DFT results

Crystal; Case; Method; Remark; Result
ferroelectric orthorhombic HfO₂; vacancy–C complex (Va_O–C_O), charge -1, spin 1/2, on the O site with 3 Hf at a mean 2.10 Å and the O site with 4 Hf at a mean 2.18 Å, about C1 symmetry, nucleus: O with 3 Hf at 2.06 to 2.16 Å, 2.09 Å from the atom with the most spin; r²SCAN on HSE06 geometries; "this charge is never the stable one; the electron may be partly the host's own"; "e²qQ/h for ¹⁷O 1.16 MHz; spin-up minus spin-down electron count in the atom's Voronoi cell 0.042 electrons"
gaseous SiH2(NHtBu)2⁺; doublet, cation of: bis(tert-butylamino)silane (BTBAS); ωB97X-D3(BJ); -; ∠N–Si–N 106 degrees
Σ5 (310)[001] symmetric tilt coincidence-site-lattice boundary in CsCl-type NiAl with Ta occupying the Ni site; area per solute atom of 0.78 nm²; PBEsol; not checked against measurements; change in Griffith work of interfacial separation per solute atom (Rice-Wang, negative if embrittling), solute kept at the site where cleavage finds it 1.29 eV
dissociative electron attachment to gas-phase PCl₂(NCO) forming NCO⁻ and PCl₂; -; PBE0-D3(BJ)//ωB97X-D3(BJ); not checked against measurements; thermodynamic energy threshold E_thr at 0 K 0.11 eV
w-AlN:Lu with Lu at 16.7% of cation sites; 0 GPa, one Al₄₀Lu₈N₄₈ quasirandom supercell, lowest of the unconstrained ferroelectric switching paths found, 48 formula units; r²SCAN+rVV10; not checked against measurements; transition-state energy for polarization switching, relative to the initial polar state 76.5 meV per formula unit
pair of neutral K and Rb atoms in vacuum; spin-polarized (unrestricted), lowest state found; scalar-relativistic r²SCAN; -; "net number of unpaired electrons at 0.6 Å 0.00; net number of unpaired electrons at 0.7 Å 0.00; net number of unpaired electrons at 0.8 Å 0.00; net number of unpaired electrons at 0.9 Å 0.00; net number of unpaired electrons at 1 Å 4; net number of unpaired electrons at 1.1 Å 4"
cyclo[CH(SiI3)CHCHCHCH] adsorbed on Ni/Si-terminated NiSi(010) (axes b < a < c); -; rev-vdW-DF2; -; "nearest surface Ni distance from adsorbate I 2.72 Å; nearest surface Ni distance from adsorbate C 2.18 Å; nearest surface Si distance from adsorbate C 1.92 Å; largest I-Si bond length inside the adsorbate 2.55 Å; Si–C bond length in the adsorbate 1.89 Å; length of the longest C-C bond within the adsorbed species 1.56 Å"
amorphous InGaZnO4 of low density (5.24 g/cm³); O atom (bonded to 3 In at 2.09 to 2.16 Å), defect-free, quenched sample 8; r²SCAN; "such values missed their lab check; a learned potential made the glass"; "¹⁷O quadrupole coupling C_Q (eQV_zz/h) 4.74 MHz; quadrupolar asymmetry 0.80"
wurtzite AlN co-doped with Mg (25% of cation sites) and Ta (12.5% of cation sites); (0001) epitaxial film, biaxial strain of +1%, alloy modelled by one Al₃₀Mg₁₂Ta₆N₄₈ SQS, spatially uniform P reversal passing through hexagonal BN-like layers; r²SCAN+rVV10; "this method missed its lab check; real films switch at far lower fields"; "intrinsic coercive field from max. dE/dP along the path, forward switching 16.7 MV/cm; intrinsic coercive field from max. dE/dP along the path, backward switching 15.3 MV/cm"
OH,H-co-terminated Si(100)-(2×1), one OH and one H per dimer, with same-side placement of every OH in the row; etch step (*Si)2(*SiH)Si(OH) + HCl(g) → (*Si)2(*SiH)SiCl + H2O(g) (HCl replacing OH), A = 1.18 nm² per surface cell; transition-state theory on RPBE//r²SCAN+rVV10; r2SCAN+rVV10 missed its lab check on barriers; "common logarithm of the reaction frequency per free site in s⁻¹ at 25 °C, gas supplied at 1 Torr -9.6; common logarithm of the reaction frequency per free site in s⁻¹ at 250 °C, gas supplied at 1 Torr -4.6; common logarithm of the reaction frequency per free site in s⁻¹ at 600 °C, gas supplied at 1 Torr -1.9; log10 of the rate coefficient in s⁻¹ for crossing the activation barrier from the adsorbed state, 25 °C -1.3"
Mo(110) slab with a p(2×1) array of O adatoms in threefold-coordinated hollows (½ monolayer); "O atom (in O4Ru; bonded to Ru, and to 3 Mo of the surface; one of 2 alike) of reacted RuO4 (split into O3Ru (on Mo) and O (on Mo)), coverage 0.89 × 10¹⁴ cm⁻²"; r²SCAN ΔSCF on r²SCAN+rVV10 geometries; "not checked against measurements; other products may be lower"; "O 1s core-electron binding energy shift (ΔCEBE) relative to O bound to Ru in an isolated RuO₄ molecule once the adsorbate-free substrate's work function is added -4.11 eV; O 1s initial-state shift vs. Ru-bound O in RuO₄(g), adsorbate-free surface work function added -1.02 eV; electronic relaxation part of the work-function-corrected oxygen 1s XPS shift vs. O attached to Ru in RuO₄ vapour (Φ of the adsorbate-free surface added) -3.09 eV"
gaseous SeOBr2⁺; doublet, cation of: dibromooxoselenium; ωB97X-D3(BJ); -; "q_Hirshfeld(Se) 0.61 e; q_Hirshfeld(O) -0.07 e; Hirshfeld charge on each Br atom 0.23 e; Hirshfeld spin population on the Se atom 0.13; Hirshfeld spin population on the O atom 0.63; Hirshfeld ρs per Br atom 0.12"